First-principles data

Formula; Symmetry; System; Method; avg. surface energy γs [J/m^2]; Average isotropic surface stress (positive = tensile) [N/m]
A15 AuTa₃; Pm3̄n; (100) face, terminated by Ta over Ta₂Au and, on the other side, terminated by Ta₂Au over Ta; DFT (r2SCAN); 2.57; 3.0
Cu2CdSiTeS3; Cm; (110) surface, ending in half a plane of Cd over Te and, on the other side, ending in half a plane of Cd over S; DFT (r2SCAN); 0.43; 0.5